DFT results

a-InGaZnO<sub>4</sub> obtained at a quenching rate of 3 K ps⁻¹, Ga atom (bonded to 4 O; 2.43 Å from the defect) at interstitial H (charge -1; as a hydroxyl; nearest metals Ga at 2.4 Å, Zn at 2.5 Å, Zn at 2.6 Å, In at 2.7 Å and In at 2.8 Å) by r2SCAN (remark: such values missed their lab check; a learned potential made the glass; metals trap two of the electrons, and in HSE06 such forms are almost never as stable as charge +1; includes a lasting rearrangement of the glass) → quadrupole interaction constant C_Q of the ⁷¹Ga nucleus -14.4 MHz, asymmetry η<sub>Q</sub> of the quadrupole coupling tensor 0.72